Computed values

PtSiP in Pbca | r2SCAN | distance between the nearest silicon and phosphorus atoms 2.27 Å | distance between the nearest platinum and silicon atoms 2.38 Å
Ca4FeAl5Si6O24(OH)2 in Pm | r²SCAN+U | net magnetization 0.00 Bohr magnetons per atom
V3Fe in Fm-3m | r2SCAN | Im ε_inter at ħω = 3 eV 21 | Im ε_inter at ħω = 5 eV 9.5
Nb3MoMn2 in P4/mmm | r2SCAN | cell volume per atom 15.8 A^3/atom
C18H34N4NiO14 in P-1 | r²SCAN+rVV10 | μ_0M 0.038 T
cesium uranate in I4/mmm | r2SCAN | mean Bader charge on cesium atoms 0.85 e | mean Bader charge on uranium atoms 2.96 e | mean Bader charge on oxygen atoms -1.17 e
Ba2SrNpO6 in P21/c | r²SCAN shifted to the HSE06 gap | refractive index n (λ → ∞) 1.93 | electronic contribution to the dielectric constant 3.71 | RI at 589 nm 1.96 | long-wavelength refractive-index anisotropy 0.015 | Δn(589 nm) 0.015 | Abbe number V_d 38
BaLa2ZnS5 in I4/mcm | r2SCAN | barium 5p occupation number per atom 6.0 | Ba 5p-band center vs. VBM (occupied states) -12.39 eV | lanthanum 5d occupation number per atom 1.8 | lanthanum 4f occupation number per atom 0.2 | La 4f-band center vs. VBM (occupied states) -1.46 eV | zinc 3d occupation number per atom 10